Computed values

With PET-OMat-S (machine-learned potential), we obtain for Pt4CoAl5 intermetallic in P4/mmm, no. 123 a volume of 14 Å³ per atom.
Calculations on TiPt2CoGe2 (titanium platinum cobalt germanide) in P-6m2, no. 187 (pressurized to 6 GPa) with HSE (remark: doubtful) yield a volume of 14 Å³ per atom.